Task: estimate the PBEsol result for La₂Lu₂N₃F₃ [Pm, no. 6] (+2% biaxial strain parallel to (001)).
Answer: energy difference ΔE with respect to the unstrained lattice 5.794 meV/atom and average in-plane stress (σ_xx + σ_yy)/2 (tensile > 0) 3.148 GPa

Q: What does SevenNet-0+D3(BJ) (machine-learned potential) give for MgZnIn₄O₈ [F4̄3m, no. 216]?
A: The average volume per atom is 13.0 Å3/atom.